Task: estimate the rev-vdW-DF2//r2SCAN+rVV10 result for the reaction Mo(C6H6)2 → C12H11Mo* + H* (by C-H scission) at a full inhibitor layer of aniline (bound by aniline → C6H6N* + ½ H2; 2.6 per nm²), less one molecule per cell, on bare Mo(110) surface (slab cell with a surface area of 1.54 nm²) (remark: not checked against measurements; a structure isn't fully relaxed).
Answer: ΔETS (vs. separated reactants) -0.88 eV, ETS(inhibited) − ETS(uninhibited), each at its best site 2.05 eV and energy change of reaction from isolated reactants to adsorbed products -1.88 eV

Task: estimate the ωB97M-V//r2SCAN+rVV10 result for the reaction O-H* + AlMe3 → O-AlMe2* + CH4 (AlMe3 = trimethylaluminium) at a full inhibitor layer of acetic acid (bound by AcOH + OH* → C2H3O2* + H2O; 3.4 per nm²), less one molecule per cell, on OH-terminated amorphous SiO2 (4.1 OH nm⁻²) (slab cell with a surface area of 1.45 nm²) (remark: not checked against measurements; one patch of a glass that a learned potential made; the slab has a lower form).
Answer: ΔETS (vs. separated reactants) -0.32 eV, reaction barrier from the adsorbed state 0.79 eV, ETS(inhibited) − ETS(uninhibited), each at its best site 0.40 eV, energy change of reaction from isolated reactants to adsorbed products -2.16 eV and ΔEr for non-interacting reactants going to non-interacting products -2.01 eV

Q: What does HSE06-D3(BJ)//r2SCAN+rVV10 give for the reaction N-H* + SiH(NMe2)3 → N-SiH(NMe2)2* + HNMe2 (SiH(NMe2)3 = tris(dimethylamino)silane) on a-Si3N4 surface bearing 4.3 NH2 groups and 4.3 NH groups per nm² (slab cell with a surface area of 1.16 nm²) (remark: r2SCAN+rVV10 missed its lab check on barriers; its edge-sharing tetrahedra may be unusually reactive; one patch of a glass that a learned potential made; the slab has a lower form)?
A: The ΔETS (vs. separated reactants) is 0.40 eV.

Task: estimate the r2SCAN+rVV10 result for the reaction [C2H3O2]* + Ru(EtCp)2 → EtCp* + [C2H3O2]Ru(EtCp)* (Ru(EtCp)2 = bis(ethylcyclopentadienyl)ruthenium) at a full inhibitor layer of acetic acid (bound by AcOH + OH* → C2H3O2* + H2O; 5.7 per nm²) on OH-covered wurtzite CoO(0001) (5.7 bridging OH/nm²) as a model for the native oxide on Co (slab cell with a surface area of 1.40 nm²) (remark: not checked against measurements; from a constrained structure, not a true saddle).
Answer: ΔETS (vs. separated reactants) 3.83 eV and reaction barrier from the adsorbed state 4.47 eV

Q: What does r2SCAN+rVV10 give for the reaction Ru(acac)2(CO)2 → C12H13O6Ru* + H* (by C-H scission; Ru(acac)2(CO)2 = bis(acetylacetonato)dicarbonylruthenium) on bare Ru(0001) surface (slab cell with a surface area of 1.57 nm²) (remark: this method missed its lab check on barriers)?
A: The ΔETS (vs. separated reactants) is -3.55 eV.

Task: estimate the optB88-vdW//r2SCAN+rVV10 result for the reaction [C5H13O2Si]* + Hf(OtBu)4 → OtBu* + [C5H13O2Si]Hf(OtBu)3* (Hf(OtBu)4 = tetrakis(tert-butoxo)hafnium) at a full inhibitor layer of trimethoxy(propyl)silane (bound by Si(nPr)(OMe)3 → SiC5H13O2* + CH2O* + ½ H2; 2.0 per nm²) on bare W(110) surface (slab cell with a surface area of 1.48 nm²) (remark: not checked against measurements; from a constrained structure, not a true saddle).
Answer: ΔETS (vs. separated reactants) 3.89 eV and reaction barrier from the adsorbed state 5.30 eV

Task: estimate the HSE06-D3(BJ)//r2SCAN+rVV10 result for the reaction [C6H6N]* + HfCl4 → Cl* + [C6H6N]HfCl3 at a full inhibitor layer of aniline (bound by aniline + OH* → C6H6N* + H2O; 4.5 per nm²) on OH-terminated amorphous Al2O3 (7.2 OH nm⁻²) (slab cell with a surface area of 1.11 nm²) (remark: not checked against measurements; from a constrained structure, not a true saddle; one patch of a glass that a learned potential made; the constraint may raise the top; the slab has a lower form; the true top may be higher).
Answer: ΔETS (vs. separated reactants) 1.71 eV and reaction barrier from the adsorbed state 2.16 eV

Task: estimate the rev-vdW-DF2//r2SCAN+rVV10 result for the reaction [C6H4N3]* + Ru(tmm)(CO)3 → [C6H4N3]Ru(tmm)(CO)2* + CO (Ru(tmm)(CO)3 = tricarbonyl(trimethylenemethane)ruthenium) at a full inhibitor layer of benzotriazole (bound by benzotriazole → C6H4N3* + ½ H2; 4.7 per nm²) on bare Cu(111) surface (slab cell with a surface area of 1.48 nm²) (remark: not checked against measurements; from a constrained structure, not a true saddle).
Answer: ΔETS (vs. separated reactants) 3.96 eV and reaction barrier from the adsorbed state 4.33 eV